Computed values

- a regular As-As bond with added F near the interface of Al2O3 on As-terminated GaAs(001), 1.0 Å into the GaAs from interface 1, the upper As-terminated (001) face of GaAs against Al2O3: HISS (remark: one site in one model; one charge is only metastable; the passivant doesn't stay bonded at the defect; the defect moves or rebonds away from this site; the same calculation in HSE06 missed its lab check) ε(+1/0) − E_VBM, GaAs -0.55 eV